Computed values

A neutral Y vacancy in Mg3Y3PdCuAl (space group P3) (27-atom cell, from the pure elements) was studied in optB88-vdW (remark: doubtful: it includes the strain energy of another functional's geometry), where its formation enthalpy equals 2.47 eV. monoclinic MgCd5SeTe5 (space group Pm, No. 6) was studied in LDA, where its theoretical largest spacing between adjacent energy levels near the Fermi level equals 0.602 eV and its theoretical HOMO-LUMO gap equals 0.602 eV. Within PBEsol, V_{Si}^{0} in monoclinic Sr3Pd7Si2 (space group C2/m, No. 12) (36-atom cell) is found to have an average outward relaxation of the first-neighbor shell around the defect of -0.052 Å and a largest displacement of a host atom of 0.100 Å. A 2D form of trigonal Li2TeCl6 (space group P-31m, No. 162) (1 layer) was studied in HSE06+D3, where its cleavage energy Ecl equals 0.14 J m⁻². Within HLE17, the (0001) surface of SrAg2S2 (space group P-3m1) (20.7 Å film) (remark: doubtful: the run may have ended in a false, metastable or unconverged electronic or spin state) is found to have an E_vac − E_CBM of 3.86 eV. a (11-20)-oriented hexagonal AgIn3 surface (space group P-6m2, No. 187) (6.5 Å film) was studied in AM05, where its theoretical bandgap equals 0.00 eV. V_{Rh}^{0} in cubic Mn2RhGa (space group F-43m, No. 216) (32-atom cell, from the pure elements) was studied in PBEsol (remark: not the ground state; doubtful), where its formation enthalpy equals -2.57 eV. Sn_{Sb} in tetragonal In4PAsSb2 (space group P-4m2, No. 115) (1 in 8) was studied in r²SCAN, where its substitutional energy equals 0.90 eV. monoclinic BaYCuSe3 (space group P2_1/m, No. 11) was studied in PET-OMat-S (machine-learned potential), where its average volume per atom equals 27.5 Å³/atom. Within PBEsol, V_{Nb}^{0} (site 3 of 4) in orthorhombic TaNb7N5 (space group Amm2, No. 38) (26-atom cell, from the pure elements) is found to have a formation enthalpy of 2.37 eV. Within HSE06, tetragonal Co(dca)2 (space group P4_2/mnm, No. 136) is found to have a strong-absorption onset (α = 10 μm⁻¹) of 5.344 eV, a reflectance at 589 nm of 7.119 %, a n(589 nm) of 1.728, an optical constant k at λ = 589 nm of 0.000, a n(193 nm) of 1.800 and an optical constant k at λ = 193 nm of 0.026. Within PBEsol, a neutral Li interstitial in AgTlI2 (space group I4/mcm) (32-atom cell) is found to have a theoretical largest spacing between adjacent energy levels near the Fermi level of 1.353 eV and a theoretical HOMO-LUMO gap of 0.000 eV. Within HSE06, P_{S} in tetragonal Ag3GeS4 (space group I-42m, No. 121) (1 in 16) is found to have a mean density of states in a window of roughly ±0.4 eV centred on EF of 0.440 states/eV per atom. orthorhombic In4Al2P3As3 (space group Pmm2, No. 25) was studied in HSE06, where its theoretical largest spacing between adjacent energy levels near the Fermi level equals 1.443 eV and its theoretical HOMO-LUMO gap equals 1.443 eV. monoclinic PdZrMoSe6 (space group Cm, No. 8) was studied in r2SCAN+D3(BJ), where its lattice parameter along the a axis equals 12.32 Å, its b lattice parameter equals 3.412 Å, its cell parameter along the c axis equals 10.38 Å, its mass per unit volume equals 6.452 g cm⁻³, its ⟨dNN⟩ equals 2.524 Å and its conventional-cell β equals 115.2 degrees. A neutral As vacancy in Mo2P3As (space group Cm) (36-atom cell) was studied in HISS, where its mean density of states in a window of roughly ±0.4 eV centred on EF equals 0.157 states/eV per atom.